Bi4P4TeS3 (Pm) by GGA-PBEsol -> calculated band gap 0.00 eV
Rb2MgZnAu2Te4 (C222) by HSE -> calculated band gap 2.57 eV
Nb₂MoCo (P4/mmm, no. 123), (1 1 0)-oriented surface, d_slab = 4.5 Å by PBEsol+DMFT -> calculated band gap 0.00 eV
PdZn₃ (I4/mmm, no. 139), (1 0 0)-oriented surface, d_slab = 7.5 Å by optB88-vdW -> calculated band gap 0.00 eV